Calculated properties

Task: estimate the PET-OMAD-S+D3(BJ) (machine-learned potential) result for tetragonal Al<sub>2</sub>GaIn<sub>3</sub>As<sub>6</sub> [P-4m2].
Answer: elastic constant C44 37.83 GPa, Poisson's ratio (Hill average) 0.308, Vickers hardness (empirical estimate) 4.278 GPa, longitudinal speed of sound in a polycrystal 4.454 km/s, transverse speed of sound in a polycrystal 2.345 km/s and elastic Debye temperature 268.2 K

Q: What does PET-OMAD-S (machine-learned potential) give for tetragonal CaNaP [P4/nmm]?
A: The energy of formation is -0.71 eV/atom.

Task: estimate the MS1 result for trigonal LaLi<sub>3</sub>As<sub>2</sub> [P-3m1].
Answer: theoretical smallest direct gap 1.115 eV

Task: estimate the PBEsol result for orthorhombic NiCuBa<sub>2</sub>Ge<sub>6</sub> [Amm2] (constrained to the Ba<sub>2</sub>CuAgGe<sub>6</sub> lattice).
Answer: density of states within about 0.2 eV of the Fermi level 0.343 states/eV per atom